Computed values

We ran r2SCAN on Ag2CdO4 [P2/c] and found that its atomic volume is 14.2 Å³/atom.
When cubic BHoIr3 [Pm-3m] is calculated with PBE (remark: 4f moments left out), the net spin moment is 0.00 Bohr magnetons per atom.
When rhombohedral Co17La2 [R-3m] is calculated with r2SCAN, the calculated electronic band gap is 0.00 eV.
We ran r²SCAN+rVV10 on Ca5Se4I2 [P-3m1] and found that its atomic volume is 29.4 Å³/atom.
When monoclinic B3Ir2 [Cm] (no spin) is calculated with r2SCAN, the rigidity modulus is 78 GPa and the Young's modulus is 213 GPa.
We ran r2SCAN on cubic perovskite BaCrO3 [Pm-3m] and found that its ΔEf is -2.58 eV atom⁻¹.
We ran r²SCAN+U+rVV10 on KNaMn2O4 [Pmmn] and found that its calculated minimum direct energy gap is 2.27 eV.
We ran r2SCAN on orthorhombic Cs2S4TaTl [Cmc21] and found that its atomic volume is 34.7 Å³/atom.
When orthorhombic AcBO3 [Pnma] is calculated with HSE06, the calculated minimum direct energy gap is 6.65 eV.
When rhombohedral Cr4Na3O12 [R3] is calculated with r²SCAN+U, the atomic volume is 13.5 Å³/atom.
We ran r²SCAN+U on orthorhombic Cr2O6V [Pna21] and found that its ferromagnetic stabilization energy relative to the lowest competing magnetic order is 24 meV per magnetic atom.
Experiment gives PdCl2 (Pnnm) a formation enthalpy of -189.9 kJ/mol (298 K). We ran HSE06+D3 on α-PdCl2 [Pnnm] and found that its ΔEf is -0.65 eV atom⁻¹.